## molybdenum deposition via MoCl4(g) + 2 H2(g) → Mo(s) + 4 HCl(g)
RPBE//rev-vdW-DF2 results
remark: this method missed its lab check, putting depositions too far uphill
electronic reaction energy: 0.69 eV
reaction free energy with each gas at 1 bar (200 °C): 0.12 eV
reaction free energy with each gas at 1 bar (300 °C): 0.00 eV
reaction free energy with each gas at 1 bar (400 °C): -0.13 eV